Simulation summary

At the RPBE on r2SCAN geometries level, Zn interstitial in a-Ti35Al15N50 (inserted into the largest voids, then relaxed, average over sites) (remark: not checked against measurements; a learned potential made the glass) shows a solution energy with respect to elemental bulk Zn of 1.46 eV.

At the r²SCAN level, niobium-site molybdenum in NbSi2 (P6222, hexagonal) (remark: not checked against measurements) shows a defect formation energy of dissolved Mo, chemical potentials fixed by bulk Mo and bulk Nb of 0.42 eV.

According to DD-PBE0 on r2SCAN geometries, an extra Sn atom in amorphous LaAlO3 (charge 0, mean over cells' lowest sites) (remark: not checked against measurements; a learned potential made the glass) has a formation energy with μ_Sn set to the energy of an isolated Sn atom of -0.46 eV.

According to RPBE on r2SCAN geometries, Pd on Mo's site in Mo3Si (Pm-3n) (rich limits set by the pure elements or spontaneous vacancies, ignoring other compounds) (remark: not checked against measurements) has a dissolution energy of Pd from bulk Pd (Mo-rich) of 1.37 eV and a dissolution energy of Pd from bulk Pd (Si-rich) of 0.96 eV.

According to PBEsol on r2SCAN geometries, an osmium interstitial in Nb4N3 (I4/mmm, tetragonal) (remark: not checked against measurements) has an Os defect formation energy (reference: elemental bulk Os) of 6.36 eV.

According to PBEsol on rescaled r2SCAN geometries, B trapped at a vacancy of Co in CoSi2 (Fm-3m) (B next to 8 Si, including the vacancy's formation, B taken from α-rhombohedral B, removed Co referred to the pure element) (remark: not checked against measurements) has a solution energy without ZPE correction of 1.64 eV.

According to r²SCAN, Ge on Ti's site in RuTi (Pm-3m) (remark: not checked against measurements) has a defect formation energy of dissolved Ge, chemical potentials fixed by bulk Ge and bulk Ti of 0.51 eV.

According to r²SCAN, a helium interstitial in AuAl2 (Fm-3m, cubic) (He(g) → He at the minimum-energy site, neighbors: 8 Al, 6 Au) (remark: not checked against measurements) has a solution energy without ZPE correction of 1.08 eV and a heat of solution with zero-point correction of 1.18 eV.

According to RPBE on r2SCAN geometries, Sc on Hf's site in HfN (Fm-3m) (remark: not checked against measurements) has a defect formation energy of dissolved Sc, chemical potentials fixed by bulk Sc and bulk Hf of -0.93 eV.

According to rev-vdW-DF2 on r2SCAN+rVV10 geometries, one Kr atom in a-MgAl2O4 (site of lowest insertion energy in one supercell, nearest atom of the unperturbed glass 2.31 Å from its center, tightest contact Kr–Mg 2.60 Å) (remark: not checked against measurements; a learned potential made the glass; bonds of the glass change) has an incorporation energy E_inc (free-gas reference, negative means bound) of 1.28 eV.

At the r²SCAN level, aluminum-site zinc in RhAl (Pm-3m, cubic) (remark: not checked against measurements) shows a defect formation energy of dissolved Zn, chemical potentials fixed by bulk Zn and bulk Al of 0.84 eV.

At the r²SCAN level, Br trapped at a vacancy of V in VSi2 (P6222) (Br next to 4 V and 8 Si, one Si atom moved from its own site to a site of V, including the vacancy's formation, Br taken from Br2 gas, removed V referred to the pure element) (remark: not checked against measurements) shows a solution energy without ZPE correction of 7.37 eV and a heat of solution with zero-point correction of 7.40 eV.